Calculated properties

PBEsol run on WMoN2 in P-3m1, +2.4% biaxial strain in the (0001) plane finished: density of states within about 0.2 eV of the Fermi energy = 0.443 states/eV per atom, ⟨v_F⟩ = 7.176 10⁵ m/s, E_strained − E_unstrained = 23.10 meV per atom, average in-plane normal stress (+ tensile, − compressive) = 15.47 GPa
rVV10 run on TaWMoS6 in P3m1, -1.5% biaxial strain in the (0001) plane finished: density of states within about 0.2 eV of the Fermi energy = 0.274 states/eV per atom, E_strained − E_unstrained = 6.930 meV per atom, average in-plane normal stress (+ tensile, − compressive) = -4.055 GPa
PBEsol run on cubic SrMoO3 in Pm-3m finished: density of states within about 0.2 eV of the Fermi energy = 0.350 states/eV per atom
LDA run on SnAs (tin monoarsenide) in #225, constrained to the SnSb lattice finished: density of states within about 0.2 eV of the Fermi energy = 0.436 states/eV per atom, ⟨v_F⟩ = 12.01 10⁵ m/s, Voigt–Reuss–Hill shear modulus = 25.27 GPa, E_VRH = 58.19 GPa, elastic constant C11 = 64.99 GPa, elastic constant C12 = 9.22 GPa
r2SCAN run on MgSnGe2Sb4 in Cm, +1.5% uniaxial strain along [010] finished: density of states within about 0.2 eV of the Fermi energy = 0.347 states/eV per atom, uniaxial stress (tension positive) = 0.916 GPa
MS2 run on HfZrTiN3 in #156 (remark: doubtful: the k-mesh, or the interpolation on it, may be too coarse) finished: density of states within about 0.2 eV of the Fermi energy = 0.336 states/eV per atom
PBE+D3 run on AsTe in Fm-3m, +2.4% uniaxial strain along [111], other dimensions held (remark: doubtful) finished: density of states within about 0.2 eV of the Fermi energy = 0.579 states/eV per atom, ⟨v_F⟩ = 14.24 10⁵ m/s
WC run on rutile tungsten(IV) oxide, +1.6% (001) biaxial strain finished: density of states within about 0.2 eV of the Fermi energy = 0.275 states/eV per atom
r2SCAN run on VSi3C4 in #156 finished: density of states within about 0.2 eV of the Fermi energy = 0.167 states/eV per atom, near-E_F spin polarization = 18.88 %, maximum spin magnetic moment on a single atom = 0.775 Bohr magnetons
MS2 run on TiAlAs in #43, +2.4% (001) biaxial strain finished: density of states within about 0.2 eV of the Fermi energy = 0.350 states/eV per atom
vdW-DF-C09 run on Fe4Ni in #139 finished: density of states within about 0.2 eV of the Fermi energy = 1.219 states/eV per atom, near-E_F spin polarization = -44.76 %, maximum spin magnetic moment on a single atom = 2.611 Bohr magnetons
MS2 run on MoReS4, sheet, +1% uniaxial strain in its plane, at right angles to a shortest lattice vector finished: density of states within about 0.2 eV of the Fermi energy = 0.546 states/eV per atom
LDA run on L12 VRh3 finished: density of states within about 0.2 eV of the Fermi energy = 0.587 states/eV per atom, ⟨v_F⟩ = 4.938 10⁵ m/s
PBE run on CoFeNi2 in #99 finished: density of states within about 0.2 eV of the Fermi energy = 0.998 states/eV per atom, ⟨v_F⟩ = 2.866 10⁵ m/s, near-E_F spin polarization = -66.00 %, maximum spin magnetic moment on a single atom = 2.611 Bohr magnetons
LDA run on PdCuSn2 in Pnnm, on the lattice of AuCuSn2 finished: density of states within about 0.2 eV of the Fermi energy = 0.481 states/eV per atom
PBEsol run on Fe3Pt2Ni3 in #99, -1.5% axial strain in the [110] direction finished: density of states within about 0.2 eV of the Fermi energy = 0.885 states/eV per atom, near-E_F spin polarization = -41.62 %, maximum spin magnetic moment on a single atom = 2.829 Bohr magnetons, E_strained − E_unstrained = 2.714 meV per atom, uniaxial stress (tension positive) = -4.769 GPa
r2SCAN run on SrFeNO2 in #123 finished: density of states within about 0.2 eV of the Fermi energy = 0.406 states/eV per atom, near-E_F spin polarization = 40.01 %, maximum spin magnetic moment on a single atom = 2.682 Bohr magnetons
PBE run on Hf4CN in I-4m2, -0.75% biaxial strain in the (001) plane finished: density of states within about 0.2 eV of the Fermi energy = 0.370 states/eV per atom
LDA run on Fe4Co3Pd in Im-3m, +2.4% shear strain between [001] and [110] finished: density of states within about 0.2 eV of the Fermi energy = 1.108 states/eV per atom, near-E_F spin polarization = -72.72 %, maximum spin magnetic moment on a single atom = 2.695 Bohr magnetons, E_strained − E_unstrained = 2.806 meV per atom, τ = 3.385 GPa
PBEsol run on Pt2Ni2SiGe3 in #6, +3.6% [010] uniaxial strain, lateral dimensions fixed finished: density of states within about 0.2 eV of the Fermi energy = 0.342 states/eV per atom, E_strained − E_unstrained = 12.26 meV per atom, uniaxial stress (tension positive) = 7.044 GPa
PBEsol run on MoTeO4 in #65 finished: density of states within about 0.2 eV of the Fermi energy = 0.282 states/eV per atom, near-E_F spin polarization = 88.33 %
WC run on SrPbRu2O6 in #121, (110) in-plane biaxial strain of +2%, no out-of-plane cell relaxation finished: density of states within about 0.2 eV of the Fermi energy = 0.543 states/eV per atom, near-E_F spin polarization = -25.77 %, maximum spin magnetic moment on a single atom = 1.083 Bohr magnetons
PBE run on Ti2ZrMoSi4 in #6 finished: density of states within about 0.2 eV of the Fermi energy = 0.566 states/eV per atom
PBE run on Hf2TiNbSi4 in #47 finished: density of states within about 0.2 eV of the Fermi energy = 0.572 states/eV per atom